Simulation summary

amorphous SiO2, one Cl2 molecule, at one cell's bottleneck, in a ring of 7 Si and 7 O atoms, centred 2.2 Å from the nearest atom of the undisturbed glass, closest contact Cl to O 2.79 Å by r2SCAN+rVV10 (remark: not checked against measurements; a learned potential made the glass) → barrier to permeation (highest point of the easiest path through the glass, relative to the free gas) 1.47 eV, barrier to diffusion (highest point of the easiest path through the glass, relative to the lowest site) 1.83 eV, zero-point correction to the barrier to permeation 0.05 eV
V_O in a-InGaZnO4, 168-atom supercell, sample 5 by HISS + transition-state theory with r2SCAN prefactors (remark: a learned potential made the glass; not checked against measurements; corrected for the glass's own relaxation) → log10 of the defect's diffusivity in cm²/s (charge +2, at 100 °C) -17.9, log10 of the defect's diffusivity in cm²/s (charge +2, at 200 °C) -14.3, log10 of the defect's diffusivity in cm²/s (charge +2, at 300 °C) -12.1, log10 of the defect's diffusivity in cm²/s (charge +2, at 400 °C) -10.5